DFT-r2SCAN predicts that A15 molybdenum has a shortest Mo–Mo bond length of 2.51 angstrom. r2SCAN+U gives CaLa2VO6 (space group R-3) a nearest-neighbour bond length d(V–O) of 1.94 angstrom, a nearest-neighbour bond length d(Ca–O) of 2.27 angstrom and a nearest-neighbour bond length d(La–O) of 2.38 angstrom. DFT-r2SCAN gives La2Al3Si4 (space group No. 64) a nearest-neighbour bond length d(Al–Si) of 2.49 angstrom and a nearest-neighbour bond length d(La–Si) of 3.09 angstrom. r2SCAN+U predicts that MnGaF5 (space group No. 15) has a nearest-neighbour bond length d(Ga–F) of 1.85 angstrom and a nearest-neighbour bond length d(Mn–F) of 2.03 angstrom.